Crystal & Symmetry & Case & Theory & Remark & Result \\
\hline
loss of neutral SiH$_{3}$ from AsH(SiH$_{3}$)⁻ to form AsH⁻ in the gas phase & - & - & ωB97M-V//ωB97X-D3(BJ) & not checked against measurements & dissociation energy at 0 K 3.30 eV \\
gas-phase dissociative electron attachment e⁻ + AlH(nPr) → AlH⁻ + nPr & - & - & r2SCAN-D4//ωB97X-D3(BJ) & not checked against measurements & thermochemical threshold energy at 0 K 1.45 eV \\
single gas-phase pair of neutral Fe and Xe atoms & - & lowest electronic state found, relative to the separate atoms & scalar-relativistic MP2 & not checked against measurements & interaction energy (2 Å apart) 3.462 eV; interaction energy (2.2 Å apart) 1.821 eV; interaction energy (2.6 Å apart) 0.863 eV; interaction energy (2.8 Å apart) 0.639 eV; interaction energy (3 Å apart) 0.389 eV; interaction energy (3.25 Å apart) 0.180 eV \\
surface reaction SiHI$_{2}$_ads → SiHI_ads + I_ads on CoSi(100), Co/Si termination & - & - & optB88-vdW//rev-vdW-DF2 & not checked against measurements; a bond is so stretched that an adsorbate may be little more than its pieces & reaction energy (each species adsorbed separately) -0.03 eV \\
amorphous In-Ga-Zn oxide (In:Ga:Zn = 2:1:1) & - & O atom (bonded to 1 In, 1 Ga and 1 Zn at 1.82 to 2.15 Å), defect-free, quenched sample 1 & LAK on r2SCAN geometries & such values missed their lab check; a learned potential made the glass & quadrupole coupling C_Q of ¹⁷O 3.45 MHz \\
the aqueous cleavage of the Ge-Si bond of Ge(SiH3)(OH)2-SiH3 (a cluster model of SiGe) by F⁻ & - & 2 further explicit waters, etchant at 1 mol/L, associative path & ωB97M-V/SMD//B3LYP-D4 & this method missed its lab check & Gibbs energy of the reactant complex relative to the separated reactants (25 °C) 7.3 kJ/mol; Gibbs energy of the first transition state relative to the separated reactants (Ge-F forms, 25 °C) 27.2 kJ/mol; Gibbs energy of the first intermediate relative to the separated reactants (adduct, 25 °C) 22.8 kJ/mol; Gibbs energy of the second transition state relative to the separated reactants (Ge-Si breaks, 25 °C) 105.8 kJ/mol; Gibbs energy of the second intermediate relative to the separated reactants (with the bond broken and a new group on the center, 25 °C) 100.4 kJ/mol; Gibbs energy of the third transition state relative to the separated reactants (H transfer, 25 °C) 107.5 kJ/mol \\
antiparallel bilayer SnSe$_{2}$ sliding from AbC AcB to AbC BaC stacking & - & under a vertical pressure of 1 GPa, sites lettered from the bottom, anions in capitals & DFT (LDA) & not checked against measurements & 2D elastic constant C11 of one layer 67.7 N/m; 2D elastic constant C12 of one layer 17.0 N/m \\
originally adsorbate-free diamond(100) with rows of non-buckled dimers in 2×1 order, with 4.0 O nm⁻² added by adsorption & - & reaction H2O(g) → O(surface) + H2(g), 1.01 nm² cell & r2SCAN+rVV10 & this method missed its lab check on metals; a rebuilt layer, which a real surface needn't reach; its electronic state is in doubt; r2SCAN+rVV10's magnetism here may be an artefact & mean reaction energy (from zero up to this coverage) -0.43 eV \\
cubic Al & Fm$\bar{3}$m, #225 & free-standing (111) slab, 0.69 nm thick,, 3 atomic layers, with 7.3 H atoms/nm² adsorbed in an ordered layer on the top face, 300 K, current along [10-1] & DFT (r2SCAN) & not checked against measurements; the adsorbed layer is unstable against desorbing as molecules & ballistic conductance per width 7.77 G₀/nm; ballistic conductance per cross-sectional area 0.872 ×10¹⁵ S/m²; ratio to the bulk's ballistic conductance per area 0.635; ratio to the bulk's conductivity (at the same constant relaxation time) 0.399; ratio to the clean film's ballistic conductance (along the same crystal direction) 0.729 \\
Al3Sc & Pm-3m & free-standing 0.78 nm diameter [111] nanowire, 20 atoms per repeat, as Al15Sc5 & DFT (r2SCAN) & this method missed its lab check on elements' work functions; magnetic here, unlike the bulk, perhaps spuriously & work function 3.84 eV \\
Ge(100)-(2×1)-H phase with all dimers doubly occupied as H–Ge–Ge–H & - & band of the antisymmetric deformation of CH3 bonded to N (mixed with the antisymmetric deformation of CH3 bonded to C; scissor of CH2 bonded to C and N; the higher in wavenumber of 2 such; 4 modes per cell) at the reacting site after the step Ge-H* + Hf(NEtMe)4 → Ge-Hf(NEtMe)3* + HNEtMe, 1.3 nm² cell & r2SCAN+rVV10 & the product may have lower forms & share of the named motion in the band 58 % \\
SiF$_{2}$ + O⁺ + 2e⁻ channel in the electron ionization of gas-phase SiOF$_{2}$ & - & - & B2GP-PLYP-D3(BJ)//ωB97X-D3(BJ) & not checked against measurements & thermochemical threshold energy at 0 K 18.88 eV \\